DFT results

compound  symmetry  system  method  remark  result
Rh3Zn2Al  #65  neutral Al vacancy, 36-atom cell  r²SCAN  -  average DOS within approximately ±0.4 eV of the Fermi level 0.560 states/eV per atom
A15 Mo3Sn  #223  -  vdW-DF3-opt1  -  average DOS within approximately ±0.4 eV of the Fermi level 0.584 states/eV per atom
1T''-NbTe2  -  Mg on the Nb site (site 2 of 2), 1 in 9  r2SCAN+D3(BJ)-ATM  -  average DOS within approximately ±0.4 eV of the Fermi level 0.513 states/eV per atom
Hf2Ti6C5  #8  neutral Hf vacancy (3-fold site), 26-atom cell  r²SCAN  -  average DOS within approximately ±0.4 eV of the Fermi level 0.543 states/eV per atom
Zr2Pd9Al  #123  Hf on the Zr site, 1 in 4  mBEEF  -  average DOS within approximately ±0.4 eV of the Fermi level 0.373 states/eV per atom
spinel Yb2MnSe4  -  -  r²SCAN  4f moments left out  average DOS within approximately ±0.4 eV of the Fermi level 0.004 states/eV per atom; largest local spin magnetic moment μ_spin 4.315 μ_B
MgNiP  P63/mmc  S substituting for P, 1 in 8  TPSS  -  average DOS within approximately ±0.4 eV of the Fermi level 0.442 states/eV per atom
NbW2MoS8  Pmm2  -  MS-B86bl  -  average DOS within approximately ±0.4 eV of the Fermi level 0.276 states/eV per atom
TaMo3Se7Te  #8  -  r2SCAN+rVV10  -  average DOS within approximately ±0.4 eV of the Fermi level 0.345 states/eV per atom
TcSi  #198  -  r2SCAN+rVV10  -  average DOS within approximately ±0.4 eV of the Fermi level 0.659 states/eV per atom
Hf2ZrTiTe8  #12  -  HSE06+D3(BJ)  -  average DOS within approximately ±0.4 eV of the Fermi level 0.210 states/eV per atom
BaYB12  #225  La on the Ba site, 1 in 4  OFR2  -  average DOS within approximately ±0.4 eV of the Fermi level 0.097 states/eV per atom
ordered PtS1.25Te0.75  #6  neutral native S interstitial, 24-atom cell  r²SCAN  -  average DOS within approximately ±0.4 eV of the Fermi level 0.198 states/eV per atom
Ba3Hg10In  #12  Au on the Hg site (10-fold site), 1 in 20  r2SCAN+SOC  -  average DOS within approximately ±0.4 eV of the Fermi level 0.489 states/eV per atom
BaCu2Al3  #63  neutral Cu vacancy, 24-atom cell  r²SCAN  -  average DOS within approximately ±0.4 eV of the Fermi level 0.309 states/eV per atom
La3Te2S  #164  Br on the Te site, 1 in 8  r2SCAN+SOC  -  average DOS within approximately ±0.4 eV of the Fermi level 0.645 states/eV per atom
CoPtGeSi  Pmc21  -  rev-vdW-DF2  -  average DOS within approximately ±0.4 eV of the Fermi level 0.285 states/eV per atom
Fe8Al  I4/mmm  -  HSE06  -  average DOS within approximately ±0.4 eV of the Fermi level 0.378 states/eV per atom; spin polarization around the Fermi energy -46.42 %; largest local spin magnetic moment μ_spin 2.991 μ_B
HfSi2  #15  Sc on the Hf site, 1 in 10  r²SCAN  -  average DOS within approximately ±0.4 eV of the Fermi level 0.209 states/eV per atom
Pt5InBi  #123  neutral Pt-on-Bi antisite defect, 28-atom cell  r2SCAN+SOC  -  average DOS within approximately ±0.4 eV of the Fermi level 0.585 states/eV per atom
AlNiTe2Br2  #2  -  rev-vdW-DF2  -  average DOS within approximately ±0.4 eV of the Fermi level 0.325 states/eV per atom
La3BiO  R-3m  W substituting for Bi, 1 in 7  optPBE-vdW  -  average DOS within approximately ±0.4 eV of the Fermi level 0.981 states/eV per atom
Pd9CuSn2  #123  As on the Sn site, 1 in 4  r²SCAN  -  average DOS within approximately ±0.4 eV of the Fermi level 0.758 states/eV per atom
Zr5Zn2Sn  #69  neutral Zr-on-Zn antisite defect, 32-atom cell  LDA  -  average DOS within approximately ±0.4 eV of the Fermi level 1.156 states/eV per atom